Calculated properties

formula; case; theory; remark; A_iso(³¹P) [MHz]; ³¹P dipolar HFC A_dip (A∥ = A_iso + 2A_dip) [MHz]
gallium phosphide GaP; Sb_Ga, charge -1, spin 1/2, about C3v symmetry, nucleus: P with 3 Ga at 2.32 to 2.35 Å and 1 Sb at 2.59 Å, 2.59 Å from the atom with the most spin, mean of 3 alike; DD-PBE0 on HSE06 geometries; the isotropic part lacks core polarization; 4.26; 17.5